According to r²SCAN ΔSCF on r²SCAN+rVV10 geometries, an O atom (in C6H19N3OTa; bonded to H and Ta, and to 2 La of the surface; donating an H bond to O) of the adsorbed product of the step O-Ta(NMe2)4* + H2O → O-Ta(NMe2)3(OH)* + HNMe2 (earlier: Ta(NMe2)5 binds at O-H and loses NMe2 as HNMe2) on hydroxylated h-La2O3(0001) with 10.0 OH nm⁻² (θ = 0.83 nm⁻²) (remark: not checked against measurements; one of several forms of this termination; the surface is metastable, as it has a lower form; the product may have lower forms) has an O 1s binding-energy shift excluding final-state relaxation, relative to O coordinated to 2 H in gaseous H2O of -1.63 eV.
At the r²SCAN ΔSCF on r²SCAN+rVV10 geometries level, an O atom (in C4H13N2O3Si; bonded to H and O; accepting an H bond from O, donating an H bond to O) of the adsorbed product of the step O-SiH(NMe2)2* + O3 → O-SiH(NMe2)(NMeCH2-OOOH)* (earlier: SiH(NMe2)3 binds at O-H and loses NMe2 as HNMe2) on α-cristobalite SiO2 (101) with silanol number α_OH = 4.9 nm⁻² (single silanols) (θ = 0.61 nm⁻²) (remark: its lab check passed, but had no case like this; the product may have lower forms) shows an O 1s CLS in the initial-state approximation, relative to the substrate peak of 1.78 eV.